Computed values

1. orthorhombic BaSn3Te4 [Cmmm], conduction electrons: HSE06 + spin-orbit coupling Seebeck coefficient S at T = 600 K and doping concentration 1e+18 cm⁻³ -368 μV K⁻¹, Seebeck coefficient S at T = 600 K and doping concentration 1e+19 cm⁻³ -212 μV K⁻¹, Seebeck coefficient S at T = 600 K and doping concentration 1e+20 cm⁻³ -122 μV K⁻¹
2. trigonal AgCuF6 [P312], at 600 K: DFT-r2SCAN frequency below which phonons contribute 50% of κL 66 cm^-1, frequency below which phonons contribute 90% of κL 132 cm^-1